Calculated properties

TlCdZrF7 [Cmcm], Cu substituting for Cd, 1 in 4 | GGA-PBEsol (remark: doubtful) | calculated maximum gap around the Fermi energy: 3.643 eV
Ag2 Zr1(100) [I4/mmm, no. 139], 8.8-Å-thick slab | HSE06 hybrid DFT | mean density of states in a window of roughly ±0.2 eV centred on E_F: 0.423 states/eV per atom
Ti4PdS8 [F-43m] | r2SCAN meta-GGA | a: 10.02 Å
LiTaRuSi [F-43m] | rev-vdW-DF2 | reciprocal of the direction-averaged inverse hole effective mass: 0.614 m₀
B1 Cd2 Cl2 Cs1 O3 [R32, no. 155] | GGA-PBEsol | E_form: -1.71 eV/atom
Re7 Si6 U4 [Im-3m, no. 229], Si_{i} (q = 0), vs. pure elements, 34 atoms/cell | PBEsol+SOC (remark: doubtful: it includes the strain energy of another functional's geometry) | formation energy E_f: 3.33 eV
BaZn, (110) film, about 11 Å thick, with La for the outermost Ba | MS-PBEl | E_vac − E_F: 2.97 eV
Au3 Ni4(001) [I4/mmm, no. 139], 12.1-Å-thick slab | r²SCAN+rVV10 (remark: doubtful: it includes the strain energy of another functional's geometry) | surface energy γ: 1.27 J/m^2
Au3 La3 Zn8 [P-1, no. 2], Au_{i} (q = 0), vs. pure elements, 28 atoms/cell | HSE06 hybrid DFT (remark: doubtful: it includes the strain energy of another functional's geometry) | formation energy E_f: 0.98 eV
In1 Ni1 Se3 Zr1 [Cmcm, no. 63], Co_{Ni}, 1 out of 6 | r²SCAN+rVV10 (remark: doubtful: it includes the strain energy of another functional's geometry) | substitution energy E_sub: 0.10 eV
AlB2-type BaGa2(11-20) [P6/mmm, no. 191], 4.4-Å-thick slab | GGA-PBEsol | surface energy γ: 0.77 J/m^2
Zr2PdSi2 [Immm] | DFT-LDA | mean density of states in a window of roughly ±0.4 eV centred on E_F: 0.615 states/eV per atom
MgLaNi2Si2 [P-3m1], (11-20) surface, 8.2 Å film | MS-B86bl | E_vac − E_F: 3.66 eV
Mo2 Nb3 Ru1(010) [Cmmm, no. 65], 6.7-Å-thick slab | PET-OMat-S (machine-learned potential) | surface energy γ: 2.45 J/m^2
Cs2 F6 Pb1(11-20) [P-3m1, no. 164], 6.4-Å-thick slab | HSEsol | calculated energy band gap: 5.96 eV
AlB2-type titanium diboride, Nb_{Ti}, 12.5% Nb doping | r2SCAN meta-GGA | a: 3.035 Å | cell length c: 3.235 Å | mean dopant-site bond length (CN = 12): 2.404 Å | per-atom volume change ΔV/V_0: 1.081 %